First-principles data

SiAs4Te7 [P-3m1] by HSE06 → computed minimum direct energy gap 0.38 eV, computed energy gap including spin-orbit interaction 0.17 eV
CsAsS6 [Pmn21] by r2SCAN+rVV10 → mean atomic volume 29 Å³ per atom
Cu3AsS4 [I-42m], (111) surface by r2SCAN+rVV10 → specific surface energy 0.5 J m-2
BeAl2SnN4 [Cm], (010) surface by r2SCAN → ionization potential 4.9 eV
Ti3Y2O9 [Pnma] by HSE06 → computed minimum direct energy gap 3.91 eV, computed energy gap including spin-orbit interaction 3.88 eV
PtSbAs [Pca21] by r2SCAN+rVV10 → ρ 10.71 g/cm3, formation energy ΔEcp relative to the most competing phases 23 meV/atom, atomization energy per atom 4.53 eV/atom
ordered PtBr0.5Cl1.5 [Cmc21] by HSE06 → mean atomic volume 32 Å³ per atom
Tc6Ni3Pd5 [P-6], neutral Ni vacancy by r2SCAN → vacancy-induced change in total magnetic moment 0.00 μB
ScGeTe [P4/nmm] by r2SCAN → mean atomic volume 22 Å³ per atom
Al3RuLa2 [P63/mmc], (11-22) slab by r2SCAN → work function 3.1 eV
α-Ga2O3 [R-3c], gap: HSE06 by the Bethe-Salpeter equation (on r2SCAN's bands, from HSE06's gap) → energy of the lowest optically active exciton (with Eg from HSE06) 4.63 eV
Ba12CsO12 [Fmmm] by r2SCAN+rVV10 → average surface energy γ_avg of the Wulff particle 0.20 J m-2, Wulff area fraction of the main facet family 68 %